{"compound": "amorphous Ga-Zn mixed oxide with a molar Ga-to-Zn ratio of 1:5", "system": "Ga atom (bonded to 4 O; 2.45 Å from the defect) at interstitial H (charge -1; as a hydroxyl; nearest metals Zn at 2.4 Å, Ga at 2.4 Å, Zn at 2.5 Å, Zn at 2.7 Å and Zn at 2.7 Å)", "method": "r²SCAN", "remark": "not checked against measurements; a learned potential made the glass; metals trap two of the electrons, and in HSE06 such forms are almost never as stable as charge +1; includes a lasting rearrangement of the glass; without the cell's charged background, about 0.2 eV higher per unit of positive charge; with the core hole its sign may differ", "initial-state Ga 1s binding energy relative to the average for gallium in the defect-free film [eV]": 0.29, "initial-state ΔBE(Ga 1s) vs. the same atom without the defect [eV]": 0.14}